Calculated properties

formula  case  method  remark  result
thermally activated (plasma-free) ALD of MoSi<sub>2</sub> on tetragonal MoSi<sub>2</sub>(112) with Si termination, half-cycles in the order MoF<sub>6</sub>, SiH<sub>3</sub>Cl  doses: 10 Pa for 2 s then 100 Pa for 10 s, with 5 s purges  a mean-field microkinetic model on optB88-vdW//rev-vdW-DF2 (worse than guessing on published processes)  this model missed its lab check; some by-products' volatility is assumed; saturation is unsure, as dense layers rebuild the surface; self-limited growth, off the film's composition  net Mo atom uptake per ALD cycle at 400 °C 0.75 atoms/nm²; net Si atom uptake per ALD cycle at 400 °C 0.24 atoms/nm²
thermal ALD of Mo on Mo(110) from Mo(PhEt)2, then O2, then H2  doses: 10 Pa for 2 s then 100 Pa for 10 s then 100 Pa for 10 s, with 5 s purges, PhEt: ethylbenzene  a mean-field microkinetic model on rev-vdW-DF2 (worse than guessing on published processes)  this model missed its lab check; the model has no sink for the precursor's carbon, so any that stays limits growth; saturation is unsure, as dense layers rebuild the surface; no growth of Mo, with solid MoO2 favoured; that may be false, as this functional puts deposition too far uphill  net Mo atom uptake per ALD cycle at 100 °C 0.00 atoms/nm²
thermal ALD of Mo3Si on Si-terminated Mo3Si(110) from MoCl4, then SiCl4, then H2  doses: 10 Pa for 2 s then 100 Pa for 10 s then 100 Pa for 10 s, with 5 s purges  a mean-field microkinetic model on rev-vdW-DF2 (worse than guessing on published processes)  this model missed its lab check; self-limited growth, off the film's composition  net Mo atom uptake per ALD cycle at 300 °C 1.9 atoms/nm²; net Si atom uptake per ALD cycle at 300 °C 0.036 atoms/nm²; net Mo atom uptake per ALD cycle at 400 °C 1.6 atoms/nm²; net Si atom uptake per ALD cycle at 400 °C 0.037 atoms/nm²